Calculated properties

Calculations on PbLaAlO4 (I4mm) with DFT-PBEsol yield a volume of 13 Å^3/atom. With revPBE, we obtain for AlGaV$_{2}$Se$_{8}$ (#5) (biaxial ε$_{∥}$ = +1.5%, (001) plane) (remark: doubtful: it includes the strain energy of another functional's geometry) a strain energy per atom of -9.050 meV/atom. With DFT-PBEsol, we obtain for FeCoMnNi (#47) (at the lattice parameters of FeCoPdNi) a mean nearest-neighbour (NN) spacing of 2.525 Å and an average of the 12 shortest interatomic distances from the Mn site of 2.554 Å. With DFT-r2SCAN, we obtain for In$_{5}$GaAs$_{5}$Sb (#156) a bulk elastic modulus of 55 GPa. With PW91, we obtain for a 2D sheet of Bi$_{2}$Te$_{3}$ (in-plane ε$_{xx}$ = ε$_{yy}$ = +1%) a strain energy per atom of 1.419 meV/atom and an average in-plane stress (tensile positive) of 0.696 N/m. With MACE-MPA-0 (machine-learned potential), we obtain for Lu$_{2}$RhCoC$_{2}$ (#47) a heat of formation of -0.4 eV per atom. With DFT-PBEsol, we obtain for NaCl-type LuBi (uniaxial [111] strain of -0.8%) a volume of 29 Å^3/atom. With DFT-PBEsol, we obtain for KNaTiO$_{3}$ (#15) (uniaxial [010] strain of -1.5%) a cell parameter a of 5.784 Å, a unit-cell parameter b of 10.82 Å, a c lattice constant of 5.455 Å, a calculated density of 3.097 g/cm3, a mean nearest-neighbour (NN) spacing of 2.060 Å and a shortest Na–neighbor distance in the first coordination shell of 2.252 Å. With MACE-MPA-0 (machine-learned potential), we obtain for CuInSiO$_{4}$ (#24) (remark: doubtful: it relaxed to a cell whose proportions differ from the given one's by over 8%; without LO-TO splitting) a highest-frequency Γ mode without LO–TO splitting of 833 cm⁻¹. With HSE06@PBE, we obtain for Ba$_{2}$HgAl$_{2}$O$_{6}$ (#166) a calculated minimum vertical band gap of 2.534 eV. With DFT-PBEsol, we obtain for Nb$_{6}$TlIn (#200) a calculated density of 9.987 g/cm3, a mean nearest-neighbour (NN) spacing of 2.702 Å, a cell parameter a of 5.263 Å and an average of the 12 shortest interatomic distances from the Tl site of 2.944 Å. Calculations on a 2D sheet of TaAsBr with DFT-PBEsol yield an electronic density of states near the Fermi level (within about 0.2 eV) of 1.030 states/eV per atom. With DFT-PBEsol, we obtain for a sheet of SnS2 an ionization energy of 6.7 eV. With PBE+D3(BJ), we obtain for HfSSe (#12) (remark: doubtful) a cell parameter a of 13.39 Å. Calculations on Pb$_{2}$TiTaO$_{6}$ (#87) with DFT-r2SCAN yield an electronic density of states near the Fermi level (within about 0.2 eV) of 0.288 states/eV per atom. Calculations on tetragonal SrZrO3 (I4/mcm) (-1.6% uniaxial strain along [001]) with DFT-PBE yield a mean ε$_{trans}$ of 0.456 %.